Simulation summary

gaseous OsBr3⁺, triplet, cation of: osmium tribromide by B2GP-PLYP-D3(BJ)//ωB97X-D3(BJ) (remark: the singlet is spin-contaminated, so the true gap is probably about twice this) => S–T gap E_singlet − E_triplet (without ZPVE) 0.33 eV